Compound; System; Functional; Remark; Activation barrier (from the adsorbed state) [eV]; Reverse barrier (from the adsorbed products) [eV]; Overall barrier (largest rise from any state to a later one, desorption included) [eV]
α-cristobalite SiO2(101) with 4.9 single Si-OH groups per nm²; "reaction O-Co(C5H5)* + NH3 → O-Co(NH2)* + CpH (co-reactant's ligand exchange; following O-H* + CoCp2 → O-Co(C5H5)* + CpH; the grafted Co is bonded to one O and one OH of the surface), surface supercell of 1.63 nm²"; r2SCAN+rVV10; "this method missed its lab check on barriers; a spin crossing wasn't calculated; the reference surface isn't in its lowest form"; 1.67; 0.35; 2.56